* tetragonal V-Rh compound VRh [P4/mmm]: SG4 electronic density of states near the Fermi level (within about 0.4 eV) 1.107 states/eV per atom
* famatinite Cu3SbS4 [I-42m], Si substituting for S, 1 in 16: GGA-PBEsol electronic density of states near the Fermi level (within about 0.4 eV) 0.362 states/eV per atom
* trigonal Cd2RuC6N6 [P-31m], As atom occupying a N lattice site, 16.7% As: GW (G0W0 from HSE06) calculated width of the largest electronic gap close to EF 4.671 eV, calculated energy gap between occupied and unoccupied states 4.671 eV
* orthorhombic manganese cobalt oxide MnCoO4 [Imma]: r²SCAN+rVV10 magnetization M 0.7 Bohr magnetons per atom